Simulation summary

3C-SiC [F-43m], interstitial Si, 3C polytype, charge +2, spin 1, about C3v symmetry | DD-PBE0 on HSE06 geometries (remark: the ground state is unsure; the cell is far too small for this state) | total carbon spin population 0.45 electrons | total silicon spin population 1.55 electrons
C [Fd-3m], Mg on C's site next to a vacancy of C, charge +1, spin 3/2, about C2h symmetry | HSE06 hybrid DFT (remark: a state with opposed spins is lower; the ground state is unsure) | total carbon spin population 2.85 electrons | total magnesium spin population 0.15 electrons
monoclinic HfO2 [P21/c], C on O's site next to Lu on Hf's site, charge +2, spin 1/2, on the O site with 3 Hf at a mean 2.08 Å, about C1 symmetry | PBEsol on HSE06 geometries | total carbon spin population 0.49 electrons | total hafnium spin population 0.18 electrons | total lutetium spin population 0.00 electrons | total oxygen spin population 0.33 electrons